Simulation summary

When orthorhombic GdYSc₂O₆ (gadolinium yttrium scandium oxide) (Pmn2₁) is calculated with SevenNet-l3i5+D3(BJ) (machine-learned potential), the energy of formation is -3.62 eV per atom.
We ran r2SCAN+D3(BJ)-ATM on Bi_Se in trigonal MgZn₅S₅Se (P3m1) (1 out of 4) (remark: doubtful: the moment doesn't fit the electron count, so bands are partly filled on this k-mesh) and found that its net spin moment of the cell is 0.556 μB and its largest spin moment on one atom is 0.139 μB.
When Hg_Zn (next to 2 Zn) in triclinic Sr₃Zn₃Ga intermetallic (P-1) (1 out of 12) is calculated with r2SCAN, the density of states within about 0.4 eV of the Fermi level is 0.623 states/eV per atom.
When a neutral Nb interstitial in NbW2MoS8 (Pmm2) (24-atom cell) is calculated with GFN1-xTB (tight binding) (remark: doubtful: the cells may differ in a second way, such as a distortion that only some of them made, so their differences needn't come from the stated change), the density of states within about 0.4 eV of the Fermi level is 0.384 states/eV per atom.
When Ca2LaIr (Pnma) is calculated with PBEsol, the volume is 29.3 Å³ per atom.
When neutral V_Ga (site 8 of 8) in monoclinic Ga₈Te₃Se₃S₂ (Cm) (supercell of 32 atoms) is calculated with HSE06+D3(BJ), the computed widest gap near the Fermi level is 1.131 eV and the computed gap between filled and empty levels is 0.000 eV.
When Ge_P (site 4 of 5) in trigonal In₅GaP₅As (P3m1) (1 out of 20) is calculated with r2SCAN (remark: doubtful: the moment doesn't fit the electron count, so bands are partly filled on this k-mesh), the net spin moment of the cell is 0.556 μB and the largest spin moment on one atom is 0.118 μB.
When cubic Ti₄Rh₄As₃P (P-43m) is calculated with PBEsol, the birefringence (extraordinary less ordinary index) is 0.000.
We ran HSE06 on orthorhombic Na₄Ag₂SbBi (Amm2) and found that its volume is 27.2 Å³ per atom.
We ran HSE06 on In_Mg in tetragonal magnesium dicarbide (P4₂/mnm) (1 out of 16) (remark: doubtful: the cell's symmetry or starting geometry may have kept it from a lower structure) and found that its computed widest gap near the Fermi level is 3.525 eV and its computed gap between filled and empty levels is 0.000 eV.
We ran MACE-MPA-0 (machine-learned potential) on the (010) surface of monoclinic Fe₅Ga intermetallic (C2/m) (t_film = 8.0 Å) and found that its surface energy is 2.13 J/m².
We ran SOGGA on the (11-20) surface of trigonal Pt₂NiAgAl₆ intermetallic (P3m1) (t_film = 8.4 Å) and found that its work function is 4.73 eV.
When Cd5Se4Te (I-4) is calculated with GAM, the mean electron mass is 0.07 electron masses.
We ran r2SCAN on Ga_B in AlB2-type ytterbium diboride (1 out of 36) (remark: doubtful) and found that its density of states within about 0.4 eV of the Fermi level is 3.129 states/eV per atom.
When InGa2YSc2N6 (Amm2) is calculated with r2SCAN, the density is 5.278 g/cm³, the mean distance to the nearest neighbour is 2.067 Å, the lattice constant a is 4.654 Å, the lattice constant b is 3.658 Å, the lattice constant c is 19.11 Å and the mean distance from Sc to its 5 nearest neighbours is 2.182 Å.
When the (100) surface of tetragonal V₈N (vanadium nitride) (P4₂/mnm) (t_film = 17.2 Å) is calculated with r2SCAN, the work function is 4.76 eV.
We ran rev-vdW-DF2 on Pt_Ru in filled skutterudite LaRu₄As₁₂ (1 out of 8) and found that its density of states within about 0.4 eV of the Fermi level is 0.180 states/eV per atom.
When neutral V_Y (next to 12 Co and 4 Y) in rhombohedral MgY₃Co₈ intermetallic (R3m) (36-atom cell, μi = μi(pure element)) is calculated with MACE-MPA-0 (machine-learned potential), the defect formation energy is 1.13 eV.
When orthorhombic Ca₈Zn₆CdIn intermetallic (Cmmm) is calculated with r2SCAN, the energy of formation is -0.29 eV per atom.
We ran r2SCAN on a (10-10)-cut slab of PbSnS₂ (lead tin sulfide) (roughly 8 Å in thickness, a {211} face of the cubic parent, outermost lead substituted with mercury) and found that its ionization potential is 4.73 eV.
We ran PBEsol on neutral Mg_Zr in hexagonal Mg₂Zr₃Pd₃ intermetallic (P6₃/mcm) (supercell of 32 atoms) and found that its density of states within about 0.4 eV of the Fermi level is 0.761 states/eV per atom.
We ran r2SCAN on neutral Kᵢ in monoclinic potassium iododichloride (C2/c) (supercell of 32 atoms) and found that its net spin moment of the cell is 1 μB and its largest spin moment on one atom is 0.185 μB.
We ran r2SCAN on the (110) surface of TaPt3Ni (C2/c) (8.5 Å film) and found that its work function is 4.87 eV.
When trigonal MgCuSi (magnesium copper silicide) (P31m) is calculated with r2SCAN, the density of states within about 0.4 eV of the Fermi level is 0.371 states/eV per atom.
We ran PBEsol+SOC on the (11-20) trigonal Ce₂O₂S surface (P-3m1) (t_film = 3.9 Å) and found that its density of states within about 0.2 eV of the Fermi level is 2.751 states/eV per atom, its largest spin moment on one atom is 0.836 μB and its largest orbital moment on one atom, in size is 0.772 μB.
When trigonal Ca₄Pb₆As₆O₂₄BrCl (P-3) is calculated with r2SCAN, the mean electronic relative permittivity is 3.939, the long-wavelength refractive index (mean over directions) is 1.985 and the birefringence (extraordinary less ordinary index) is 0.028.
We ran optPBE-vdW on a (110)-cut slab of Ru₂AuAl₃ intermetallic (approximately 11 Å thick, indexed in the ordered unit cell, with In on the outermost Al sites) and found that its work function is 4.44 eV.
When the (010) monoclinic Y₆SbTe₃S₂ surface (C2/m) (t_film = 6.2 Å) is calculated with r2SCAN, the surface energy is 0.94 J/m².
We ran LDA on tetragonal BaMgBiF (barium magnesium bismuth fluoride) (P4/nmm) and found that its mean electron mass is 0.35 electron masses.
When a neutral In vacancy (next to 2 As and 2 Sb) in In4As3Sb (P-4m2) (32-atom cell, from the pure elements) is calculated with HSE06 (remark: doubtful: it includes the strain energy of another functional's geometry), the defect formation energy is 3.46 eV.
We ran PET-OMat-S (machine-learned potential) on Ca2LaCu4Ga2 (C2/m) and found that its volume is 20.5 Å³ per atom.
We ran r2SCAN+SOC on neutral Si_Te (next to 2 Cu and 2 Si) in monoclinic Cu₂SiTe₃ (Cm) (30-atom cell, μi = μi(pure element)) (remark: doubtful: it includes the strain energy of another functional's geometry) and found that its defect formation energy is 1.06 eV.